The reaction B-O + HBr → B-Br + H-O of one molecule with one B-O bond in borophosphosilicate glass (BPSG) with 3 B and 2 P atoms per 14 Si atoms (Si28B6P4O75 cell) (at one 1.38 Å bond picked as typical, with the attacked B bonded to 3 O, and the leaving O to 1 B and 1 P at an angle of 142° to the bond, before the molecule comes) was studied in r2SCAN+rVV10 (remark: the glass is a bond-switching model), where its QTAIM charge of the attacked B center equals 2.43 e and its q_Bader(leaving O) equals -1.59 e.